Within rev-vdW-DF2//r²SCAN+rVV10, the ligand transfer F* + SiCl4 → Cl* + SiFCl3, which hands Cl to a top Hf atom (originally bonded to 5 F and 3 O) on surface-fluorinated monoclinic HfO2(-111) (F coverage: 18.3 atoms/nm²) (1.31 nm² cell) (remark: not checked against measurements; other bonds change too; the product has a lower form; the starting site has a lower form; the surface is metastable, as it has a lower form) is found to have a ΔE (separated reactants → separated products) of 0.78 eV and a desorption energy (E_des) of the gas-phase product of 0.69 eV.

an adlayer of atomic O on Ru(10-15) (1.35 nm² cell) was studied in RPBE//rev-vdW-DF2 (remark: the surface itself rearranges; lies above a mixture of thinner and denser layers in rev-vdW-DF2), where its ΔE_f per adsorbate at 20.7 nm^-2 vs. O2(g), mean equals -1.30 eV.

Within PBE0-D3(BJ)//ωB97X-D3(BJ), the reaction AlCl(NiPr2)(g) + e⁻ → AlCl⁻(g) + NiPr2(g) (remark: not checked against measurements) is found to have a thermodynamic energy threshold E_thr at 0 K of 1.60 eV.

gas-phase SiCl3⁺ formation via e⁻ + Al(SiCl3)Cl2 → AlCl2 + SiCl3⁺ + 2e⁻ was studied in B2GP-PLYP-D3(BJ)//ωB97X-D3(BJ) (remark: not checked against measurements), where its thermodynamic energy threshold E_thr at 0 K equals 10.82 eV.

Within RPBE//rev-vdW-DF2, RhCl(PF3)2 adsorbed on Rh(111) with a precoverage of 5.7 NH nm⁻² (1.57 nm² cell) (remark: the same calculation in rev-vdW-DF2 missed its lab check on clean surfaces; it may split as it lands) is found to have a ΔΔE_ads vs. clean surface (positive = weaker binding) of 0.27 eV.

the aqueous conversion of [Cu(C6H5N3)(H2O)5]²⁺ (octahedral, doublet, ligand bound by 1 ring N, protonated at ring N) to [Cu(C6H5N3)(H2O)4]²⁺ (square pyramidal, doublet, ligand bound by 1 ring N, protonated at ring N) (balanced by liquid water; ligand, in any protonation state: benzotriazole) was studied in ωB97M-V/SMD//B3LYP-D4 with no outer waters (remark: not checked against measurements; a structure keeps a stray imaginary mode), where its standard Gibbs energy change (ΔG°, 25 °C) equals 5.8 kJ mol⁻¹.

A C atom (bonded to 3 H and C; one of 4 alike) of intact adsorbed Si(OEt)4 on clean Si(100)-p(2×2) surface with asymmetric dimers (coverage 0.85 per nm²) was studied in HSE06 ΔSCF on r²SCAN+rVV10 geometries (remark: not checked against measurements; at best metastable, as a reacted form is lower), where its core-level C 1s binding-energy shift (relative to C bonded to 3 H and C in gaseous Si(OEt)4) equals -0.25 eV.

the gas-phase reaction Al(C2H5)2(EtCp) → Al(C2H5)2(CH3) + cyclo[C(CH2)CHCHCHCH] was studied in r²SCAN+rVV10//PBE0-D3(BJ) (remark: not checked against measurements), where its heat of reaction, ΔH, at 298 K equals 163.8 kJ mol⁻¹.

Within rev-vdW-DF2, formation of cyclo[C(CH2CH3)(Si)CHCHCHCH]* and H* from cyclo[C(CH2CH3)(SiH)CHCHCHCH]* on the NiSi(111) facet with Ni/Si termination (remark: not checked against measurements; the surface itself rearranges) is found to have an energy change of the surface reaction, each species adsorbed on its own of -0.49 eV.

An O atom (neighbours Zn at 1.98 Å (which has 5 O), In at 2.13 Å (6 O), In at 2.15 Å (6 O), In at 2.22 Å (7 O)) in amorphous In-Ga-Zn oxide (In:Ga:Zn = 10:1:1) (defect-free, quenched sample 3, 1 eV broadening, energy scale calibrated to ZnO's measured peak) was studied in r²SCAN with a full core hole (remark: such values missed their lab check; a learned potential made the glass), where its oxygen K-edge XAS onset (0.25 Mb cross-section threshold) equals 531.75 eV, its O K-edge XAS intensity-weighted average energy (IWAE, 528–548 eV) equals 538.65 eV, its O K-edge XAS peak position (1st of 2 peaks) equals 534.2 eV and its energy of the 2nd of 2 peaks in the O K-edge XANES equals 539.4 eV.

Interstitial Ru (Ru_i) in ZB InP was studied in r²SCAN+rVV10, where its closest ruthenium–phosphorus distance, charge state 0 equals 2.36 Å.

Substitutional Si on the Ga site (SiGa) in InGaZnO4 (P2/m, no. 10) (Ga and Zn ordered in rows, charge +1) was studied in r2SCAN (remark: such values missed their lab check, which had only other elements), where its average change in gallium 2p binding energy from its perfect-crystal value for 2 atoms 3.3 Å from the defect center (initial-state approximation) equals 0.53 eV, its Zn 2p BE(defective) − BE(pristine), initial state only, 2-atom mean for the lower-valued of 2 kinds of site at 3.3 Å from the defect centre equals 0.42 eV, its mean Zn 2p BE shift vs. defect-free bulk in the initial-state approximation (2 atoms 3.3 Å from the defect centre, higher-valued of 2 groups at this distance) equals 0.51 eV, its average change in indium 3d binding energy from its perfect-crystal value for 3 atoms 3.5 Å from the defect center (initial-state approximation) equals 0.36 eV and its initial-state Ga 2p core-level binding energy shift relative to the pristine crystal for an atom 3.5 Å from the defect center equals 0.24 eV.

LaPtAl (Pnma, no. 62) (r2SCAN structure, axes b < a < c) was studied in r²SCAN+SOC, where its G/A (ballistic) across (001) equals 0.165 ×10¹⁵ S/m², its G/A (ballistic) across (100) equals 0.249 ×10¹⁵ S/m², its G/A (ballistic) across (010) equals 0.220 ×10¹⁵ S/m², its G/A (ballistic) across (110) equals 0.243 ×10¹⁵ S/m², its G/A (ballistic) across (101) equals 0.218 ×10¹⁵ S/m² and its G/A (ballistic) across (011) equals 0.212 ×10¹⁵ S/m².

the gas-phase dissociative ionization e⁻ + AlMe(OtBu) → AlMe⁺ + OtBu + 2 e⁻ was studied in r²SCAN-D4//ωB97X-D3(BJ) (remark: not checked against measurements), where its thermodynamic energy threshold E_thr at 0 K equals 11.14 eV.

Within r²SCAN ΔSCF on r²SCAN+rVV10 geometries, an N atom (bonded to 3 Si, and to Ti of the surface) of intact adsorbed trisilylamine on clean (100) surface of TiN (coverage 0.86 per nm²) (remark: its lab check passed, but had no case like this; at best metastable, as a reacted form is lower) is found to have a N 1s core-level binding energy relative to E_F (calibrated against one experimental peak) of 399.13 eV, a binding energy offset of the nitrogen 1s photoemission peak from the substrate's own peak of 1.91 eV, a N 1s initial-state shift vs. the substrate line of 0.83 eV and a N 1s XPS shift due to final-state effects, measured from the substrate's own peak of 1.08 eV.

Within r²SCAN+rVV10, the etch step *NbOF2 + *F → NbOF3(g) (the Nb is an adatom, and takes F from the terrace) on Nb(110) with a terrace F density of 0.8 per nm² (1.23 nm² cell) (remark: not checked against measurements; its electronic state is in doubt) is found to have a ΔE_rxn (to separated products) of 3.88 eV, a reaction energy excluding product desorption of 0.43 eV and a reaction energy to the most stable adsorbed product state found of 0.23 eV.

Within B2GP-PLYP-D3(BJ)//ωB97X-D3(BJ), gaseous MoCp(CO)2(NO) (name: dicarbonyl(cyclopentadienyl)(nitrosyl)molybdenum) (remark: not checked against measurements; spin-contaminated) is found to have an adiabatic EA of 0.26 eV and a negative-ion vertical detachment energy of 1.05 eV.

Within r²SCAN+rVV10//rev-vdW-DF2, CH3N(CH2)CH3* → CH3N(CH2)CH2* + H* on Al/Ir-terminated IrAl(110) (remark: not checked against measurements) is found to have an energy change of the surface reaction, each species adsorbed on its own of -0.61 eV.

interstitial O in amorphous In-Zn oxide (In:Zn = 5:1) (at a site where it rests at charge 0 as a peroxide ion, with O bonded to Zn at 2.05 Å, In at 2.30 Å, In at 2.37 Å, and O bonded to In at 2.12 Å, In at 2.23 Å, In at 2.39 Å) was studied in HISS (remark: a learned potential made the glass; not checked against measurements, and a related check on crystals missed; a single hole may be bound too weakly; one site in one model; includes a lasting rearrangement of the glass), where its effective correlation energy U equals 0.78 eV.

V_O–H complex near the a-Al2O3/a-In3GaZn2O8 interface (0.4 Å into the amorphous Al2O3 from interface 1) was studied in HISS (remark: one site in one model; one charge is only metastable; the passivant doesn't stay bonded at the defect; includes a wider rearrangement of the stack; its depth differs with its charge; the same calculation in HSE06 missed its lab check), where its thermodynamic transition level ε(+3/+1) relative to the valence band maximum of amorphous In3GaZn2O8 equals 3.66 eV.

A surface Al atom (bonded to 6 Ru and 3 Al, and to O of the adsorbate; 0.1 Å above the adsorbate-free surface's top heavy atom) beside reacted Si(OEt)4 (split into C6H15O3Si (on Al and Ru) and C2H5O (on Al and Ru)) on clean (110) surface of RuAl (coverage 1.00 per nm²) was studied in r²SCAN on r²SCAN+rVV10 geometries (remark: other products may be lower), where its Bader charge on Al in the ground state equals 1.98 e and its final-state partial charge on Al from Bader analysis, including the charge of the core hole equals 0.80 e.

Within scalar-relativistic PBE0, an isolated pair of neutral He and Ga atoms (lowest electronic state found, head-on collision, by centre-of-mass energy) (remark: not checked against measurements) is found to have a turning-point distance for a collision energy of 1 eV of 1.717 Å, a turning-point distance for a collision energy of 3 eV of 1.380 Å, a turning-point distance for a collision energy of 10 eV of 1.063 Å, a turning-point distance for a collision energy of 30 eV of 0.817 Å, a turning-point distance for a collision energy of 100 eV of 0.569 Å and a turning-point distance for a collision energy of 300 eV of 0.3748 Å.

NiAl (Pm-3m, no. 221) (under a constant hydrostatic pressure of 4 GPa, in tension along [111], other stresses relaxed, stress and strain counted from the hydrostatic state) was studied in PBEsol, where its true stress σ at a tensile strain of 1% equals 3.10 GPa, its true stress σ at a tensile strain of 2.5% equals 7.24 GPa, its true stress σ at a tensile strain of 5% equals 13.0 GPa, its true stress σ at a tensile strain of 7.5% equals 17.5 GPa, its true stress σ at a tensile strain of 10% equals 20.7 GPa and its true stress σ at a tensile strain of 12.5% equals 23.0 GPa.

Within harmonic transition-state theory on RPBE//rev-vdW-DF2, the reaction CH3CH2C(O)CHCHCHCHCH* → CH3CH2C(O)CHCHCCHCH* + H* on Mo(110) is found to have a base-10 logarithm of the forward reaction rate constant in s⁻¹ at 200 °C of 9.8, a base-10 logarithm of the forward reaction rate constant in s⁻¹ at 300 °C of 10.5, a base-10 logarithm of the forward reaction rate constant in s⁻¹ at 400 °C of 10.9 and a log10 of the backward rate constant in site⁻¹ s⁻¹ at 300 °C and unit coverages of 6.3.